trigonal In$_{6}$NP$_{5}$ [No. 156], As on the N site, 1 out of 4
functional: hybrid DFT (HSE06)
substitution energy: -2.4 eV

CrVO4-type InPO4 [Cmcm], Si substituting for In, 1 in 6
functional: WC
remark: doubtful: it includes the strain energy of another functional's geometry
substitution energy: -0.1 eV

trigonal BaPtAs$_{2}$O$_{8}$ [No. 147], Mo on the As site, 1 out of 6
functional: DFT (r2SCAN)
substitution energy: -1.8 eV

orthorhombic LaPS [No. 62], Si on the P site, 1 out of 8
functional: PBEsol+D3
remark: doubtful: it includes the strain energy of another functional's geometry
substitution energy: 1.1 eV

La2Pt2In [P4/mbm], Pb substituting for In, 1 in 6
functional: r2SCAN-L
remark: doubtful: it includes the strain energy of another functional's geometry
substitution energy: 0.1 eV

tetragonal Zn$_{3}$P$_{2}$, vanadium on the Zn site (site 3 of 3), 1 out of 24
functional: hybrid DFT (HSE06)
remark: doubtful: it includes the strain energy of another functional's geometry
substitution energy: -0.2 eV

lithium niobate-type MgTiO$_{3}$, W on the Mg site, 1 out of 8
functional: DFT (PBEsol)
substitution energy: 4.7 eV

Ba2BiTaO6 [R-3], Re substituting for Ta, 1 in 4
functional: DFT-LDA
remark: doubtful: it includes the strain energy of another functional's geometry
substitution energy: 5.8 eV